formula & space group & method & remark & ΔE$_{f}$ [eV per atom] \\
\hline
HgZn5S4Se2 & Cm & DFT-r2SCAN & - & -0.81 \\
monoclinic ordered Sn$_{0.5}$Ge$_{0.5}$Se$_{2}$ & P2/m, no. 10 & rev-vdW-DF2 & doubtful: it includes the strain energy of another functional's geometry & -0.23 \\
cubic ordered Hf$_{0.75}$Zr$_{0.25}$N & Pm$\bar{3}$m, no. 221 & DFT-r2SCAN & - & -1.90 \\
K2Zn6O7 & P42/mnm & DFT-r2SCAN & - & -1.63 \\
HfZrTaSe6 & Cm & optB88-vdW & doubtful: it includes the strain energy of another functional's geometry & -1.21 \\
CaSnGeO5 & C2/c & SevenNet-0 (machine-learned potential) & - & -2.13 \\
orthorhombic Cd$_{3}$SeTe$_{2}$ & Imm2, no. 44 & r2SCAN+D4 & doubtful: it includes the strain energy of another functional's geometry & -0.59 \\
monoclinic Mg$_{2}$Zn & C2/c, no. 15 & DFT (LDA) & doubtful: it includes the strain energy of another functional's geometry & 0.02 \\
orthorhombic Ge$_{3}$Si$_{2}$Sn & Imm2, no. 44 & PET-OMAD-S (machine-learned potential) & - & 0.04 \\
triclinic ordered Si$_{1.5}$Ge$_{0.5}$N$_{2}$O & P1, no. 1 & DFT (LDA) & doubtful: it includes the strain energy of another functional's geometry & -1.85 \\
CdHfO3 & Cm & revPBE & - & -2.23 \\
orthorhombic GePtSiTi & Pmn2$_{1}$, no. 31 & DFT-r2SCAN & doubtful: it includes the strain energy of another functional's geometry & -0.56 \\